Calculated properties

With r2SCAN+rVV10, we obtain for imidazole adsorbed on bare Cu(111) (0.88 nm² cell) a shortest adsorbate–surface N–Cu distance (N of the adsorbate, Cu of the surface) of 2.02 angstrom and a net Bader charge on the adsorbed molecule of 0.07 e.